Calculations on monoclinic AlGa3Sn4Te4 in Pm, #6 with r²SCAN+D3(BJ) yield a K_0 of 27 GPa.

With MACE-MPA-0 (machine-learned potential), we obtain for monoclinic Ca3Ni2Sn4 in C2/m, #12 a K_0 of 45 GPa.

With SevenNet-0 (machine-learned potential), we obtain for triclinic K2B4BiPO12 in P-1, #2 a K_0 of 53 GPa.

Calculations on monoclinic SrZn2F6 in C2/m, #12 with PBEsol yield a K_0 of 62 GPa.

With PET-OMAD-S (machine-learned potential), we obtain for monoclinic La8AuZn2 in C2/m, #12 a K_0 of 39 GPa.

With PBEsol, we obtain for monoclinic V2AgGa in P21/m, #11 a K_0 of 147 GPa.

Calculations on LaFe in R-3m with r²SCAN (remark: doubtful: it relaxed to a cell whose proportions differ from the given one's by over 8%) yield a K_0 of 19 GPa.

With PET-OMat-S (machine-learned potential), we obtain for BaAuZnGa2 in I-4m2 a K_0 of 48 GPa.